Computed values

Formula; Space group; Case; Method; Remark; Result
Ge(NH2)2 + H⁺ + 2e⁻ channel in the electron ionization of gas-phase GeH(NH2)2; -; -; PBE0-D3(BJ)//ωB97X-D3(BJ); not checked against measurements; minimum energy thermochemically required for the reaction at 0 K 14.84 eV
Si0.5Ge0.5(100)-(2×1), with one H on each dimer atom; -; "Cl atom (in ClOS; bonded to S) of reacted SOCl2 (split into ClOS (on Si) and Cl (on Ge)), coverage 0.82 per nm²"; HSE06 ΔSCF on r2SCAN+rVV10 geometries; "its lab check passed, but had no case like this; one random arrangement of the alloy; other products may be lower; less sure, as electrons probably drifted into a level that the hole pulls down"; Cl 2p3/2 BE (vs. E_vac of the adsorbate-free surface, one-point calibration to experiment) 204.30 eV
c-silicon; -; substitutional vanadium impurity, in its lowest form at each charge; DFT-HSE06; the spin is unsure; "minimum principal component of the elastic dipole tensor for q = 0 (positive = expansive) 2.8 eV; intermediate eigenvalue of the elastic dipole tensor in charge state 0 (positive for lattice expansion) 2.8 eV; largest principal value of the elastic dipole tensor in charge state 0 (positive for lattice expansion) 5.4 eV"
a 5-layer stack of MoS2 in AbA CaC BcB CaC AbA stacking; -; sites lettered from the bottom, anions in capitals; rev-vdW-DF2 with spin-orbit coupling; not checked against measurements; "conduction band edge Ec at 0.56 of the Γ–K distance from the zone center, relative to the vacuum level on the upper side -4.680 eV; layer 1 contribution to the CBM (layers counted from the bottom) 5 %; layer 2 contribution to the CBM (layers counted from the bottom) 23 %; layer 3 contribution to the CBM (layers counted from the bottom) 44 %; layer 4 contribution to the CBM (layers counted from the bottom) 23 %; layer 5 contribution to the CBM (layers counted from the bottom) 5 %"
one-monolayer-thick SnS nanosheet adopting the SnS structure type; -; relaxed from a polar start; PBEsol in Quantum ESPRESSO on VASP's geometries; not checked against measurements; in-plane electric polarisation (P_2D) 138 pC/m
the gas-phase protolysis ZrF4 + N2H4 → Zr(NH2NH)F3 + HF; -; -; transition-state theory with Eckart tunneling on r2SCAN-D4//ωB97X-D3(BJ); the same calculation in ωB97M-V missed its lab check on rates; "log₁₀ of the second-order rate constant (cm³ molecule⁻¹ s⁻¹) in the infinite-pressure limit at 100 °C -18.8; log₁₀ of the second-order rate constant (cm³ molecule⁻¹ s⁻¹) in the infinite-pressure limit at 200 °C -17.5; log₁₀ of the second-order rate constant (cm³ molecule⁻¹ s⁻¹) in the infinite-pressure limit at 300 °C -16.7; log₁₀ of the second-order rate constant (cm³ molecule⁻¹ s⁻¹) in the infinite-pressure limit at 400 °C -16.2"
trigonal tellurium; -; substitutional B impurity (B_Te); r2SCAN+rVV10; -; "boron Bader net charge at a total defect charge of -1 -0.11 e; boron Bader net charge at a total defect charge of -3 -0.08 e"
monoclinic hafnium oxide; P21/c, monoclinic; Na-for-Hf substitution (Na_Hf), net spin 2 μB at charge +1 and 1 μB at charge 0; DFT-HSE06; "the same atoms are lower as another defect; such values missed their lab check"; "effective phonon energy at charge +1, +1/0 configuration coordinate 25 meV; Franck–Condon energy EFC in final charge state 0, from the ground-state geometry of initial charge state +1 1.57 eV; HR factor, q = 0, starting at the q = +1 geometry 59; effective phonon energy at charge 0, +1/0 configuration coordinate 23 meV; PL band width W(0 K) for electron capture by the +1 state 0.49 eV"